Calculated properties

| Formula | Space group | System | Theory | Result |
|---|---|---|---|---|
| Al3SbAs2 | Imm2 | - | PET-OMat-S (machine-learned potential) | polycrystalline shear modulus in the Voigt-Reuss-Hill approximation 35.53 GPa; E_Hill 89.08 GPa; ν_VRH 0.254; Vickers hardness H_V from an empirical formula 5.365 GPa; polycrystalline longitudinal sound velocity 5.316 km/s; isotropic aggregate V_S 3.054 km/s |
| ordered Sn0.25Si0.75 | Cmcm, #63 | - | GFN1-xTB (tight binding) | Debye temperature from elastic wave velocities 343.4 K |
| Ga2AlN3 | R3, #146 | - | PET-OMat-S+D3(BJ) (machine-learned potential) | E_form -0.9 eV per atom |
| ordered PbSn2S1.5Se1.5 | Pm, #6 | -1% strain applied along the [001] axis | DFT (LDA) | cell volume per atom 25 Å³ per atom |